- cubic intermetallic NbNi4Pt (F-43m, No. 216): r2SCAN meta-GGA Nb magnetic moment -0.08 μB, Ni magnetic moment 0.30 μB
- triclinic sodium silver neptunium chloride NaAg2NpCl8 (P-1, No. 2): r2SCAN+rVV10 Ag magnetic moment -0.19 μB, Np magnetic moment 2.76 μB
- antiperovskite Fe3AgN: r2SCAN meta-GGA Fe magnetic moment 2.58 μB, N magnetic moment 0.03 μB
- La5Ge3Se (P63/mcm): r2SCAN meta-GGA Ge magnetic moment -0.04 μB
- rhombohedral nickel cobalt rhodium oxide NiCo2RhO6 (R3, No. 146): r2SCAN+U Ni magnetic moment 1.52 μB, Rh magnetic moment -0.59 μB
- monoclinic rubidium uranium bromide Rb4UBr7 (C2/m, No. 12): r2SCAN+U U magnetic moment 2.76 μB
- rhombohedral thallium uranium vanadium selenide Tl3U3VSe8 (R-3m, No. 166): r2SCAN+rVV10 U magnetic moment 2.28 μB, V magnetic moment 2.40 μB
- monoclinic lithium cadmium molybdenum fluoride Li2CdMoF8 (C2/m, No. 12): r2SCAN+U Mo magnetic moment 1.08 μB
- monoclinic calcium uranium iodide CaUI6 (C2/c, No. 15): r2SCAN+rVV10 U magnetic moment 2.08 μB
- monoclinic intermetallic NiPt3 (C2/m, No. 12): r2SCAN meta-GGA Ni magnetic moment 1.14 μB
- Pd3Pt (Cmmm): r2SCAN meta-GGA Pt magnetic moment 0.42 μB
- TiVMnFe (F-43m): r2SCAN meta-GGA Ti magnetic moment -0.91 μB, V magnetic moment -1.80 μB, Mn magnetic moment 2.40 μB, Fe magnetic moment 2.26 μB
- trigonal strontium uranium tantalum oxide SrUTaO6 (P-31c, No. 163): r2SCAN+U U magnetic moment 0.90 μB
- rhombohedral sodium manganese iodide NaMn3I8 (R-3m, No. 166): r2SCAN+U+rVV10 Mn magnetic moment 4.56 μB
- tetragonal intermetallic V5RhIr4 (P4/mmm, No. 123): r2SCAN meta-GGA Rh magnetic moment -0.04 μB
- monoclinic yttrium niobium aluminum carbide Y2Nb4Al3C3 (C2/c, No. 15): r2SCAN meta-GGA Y magnetic moment 0.04 μB
- triclinic cesium cadmium manganese iodide CsCd2MnI8 (P-1, No. 2): r2SCAN+U+rVV10 Mn magnetic moment 4.31 μB
- monoclinic RbCuCrTe2S (P2_1/m, No. 11): r2SCAN+rVV10 Cr magnetic moment 2.79 μB, S magnetic moment -0.12 μB
- trigonal EuAlTeO6 (P312, No. 149): r2SCAN meta-GGA Eu magnetic moment 5.97 μB
- hexagonal zirconium vanadium sulfide ZrV3S6 (P6_322, No. 182): r2SCAN meta-GGA Zr magnetic moment 0.05 μB
- Cs3SrPu2Cl9 (P-3m1): r2SCAN+rVV10 Pu magnetic moment 5.38 μB
- LaNiZr2N4 (Cmcm): r2SCAN meta-GGA Ni magnetic moment 0.71 μB
- cubic intermetallic HfNi4Sn (F-43m, No. 216): r2SCAN meta-GGA Hf magnetic moment -0.04 μB, Ni magnetic moment 0.15 μB
- orthorhombic ytterbium palladium silicide YbPd2Si (Pnma, No. 62): r2SCAN meta-GGA Yb magnetic moment 0.36 μB
- orthorhombic Ra2La4CuPtO10 (Cmmm, No. 65): r2SCAN meta-GGA Cu magnetic moment 0.61 μB
- monoclinic thallium plutonium tin iodide TlPuSn2I8 (P2/m, No. 10): r2SCAN+U Pu magnetic moment 4.94 μB
- cubic intermetallic TiMnIrZn (F-43m, No. 216): r2SCAN meta-GGA Ti magnetic moment -0.32 μB, Mn magnetic moment 3.82 μB, Ir magnetic moment 0.28 μB
- triclinic C14H11EuN2O11 (P-1, No. 2): r2SCAN+rVV10 Eu magnetic moment 5.98 μB
- hexagonal tantalum chromium germanide TaCrGe (P-62m, No. 189): r2SCAN meta-GGA Ta magnetic moment -0.28 μB, Cr magnetic moment 2.49 μB
- tetragonal calcium plutonium vanadium oxide CaPuV2O8 (I-4m2, No. 119): r2SCAN meta-GGA Pu magnetic moment 3.55 μB
- trigonal thallium cerium nickel fluoride TlCeNiF6 (P-31c, No. 163): r2SCAN+U Ce magnetic moment 0.94 μB, Ni magnetic moment 1.75 μB
- V3NiP4 (Pm): r2SCAN meta-GGA Ni magnetic moment 0.05 μB